compound & space group & system & theory & remark & surface energy per unit area [J/m^2] \\
\hline
In4P3Sb & R3m & (11-20) surface, 10.7 Å film & PET-OMat-S (machine-learned potential) & - & 0.43 \\
TaW4 & I4/m & (100) facet, film 7.1 angstroms in thickness & DFT-r2SCAN & - & 3.86 \\
Y3ZnN & Cmcm & (100) surface, 3.5 Å film & DFT (LDA) & doubtful: it includes the strain energy of another functional's geometry & 1.42 \\
TiNbVIr & F-43m & (110) facet, film 13.1 angstroms in thickness & SOGGA & doubtful: it includes the strain energy of another functional's geometry & 2.83 \\
Zr3Cr2N5 & C2/m & (100) facet, film 8.8 angstroms in thickness & HSE12s & doubtful: it includes the strain energy of another functional's geometry & 1.82 \\
Au2Ag3Zn6 & C2/m & (100) facet, film 12.5 angstroms in thickness & DFT-r2SCAN & - & 0.77 \\
SrAl & R-3m & (11-20) facet, film 6.7 angstroms in thickness & DFT (LDA) & doubtful: it includes the strain energy of another functional's geometry & 0.71 \\
PtB & I4/mmm & (100) surface, 3.8 Å film & DFT-r2SCAN & - & 1.98 \\
TaIr & Pmma & (100) facet, film 6.9 angstroms in thickness & mBEEF & doubtful: it includes the strain energy of another functional's geometry & 2.68 \\
Ca2AuGa & Amm2 & (010) facet, film 6.1 angstroms in thickness & HISS & doubtful: it includes the strain energy of another functional's geometry & 0.74 \\
RuAl2 & Fddd & (010) facet, film 12.0 angstroms in thickness & HSE03 & doubtful: it includes the strain energy of another functional's geometry & 2.66 \\
Nb4ZnSnC2 & P-6m2 & (11-20) surface, 7.9 Å film & DFT-HSE06 & doubtful: it includes the strain energy of another functional's geometry & 2.31 \\